Hf2LiN3 [Cmcm] by r2SCAN, averaged at 300 K -> mean hole mass 0.516 mₑ
PbCaSr [Pnma] by r2SCAN+rVV10, averaged at 300 K -> mean hole mass 0.41 mₑ
Ba3PbS4 [I4/mmm] by r2SCAN, averaged at 300 K -> mean hole mass 0.47 mₑ
CuNa2P [Cmcm] by r2SCAN, averaged at 300 K -> mean hole mass 0.78 mₑ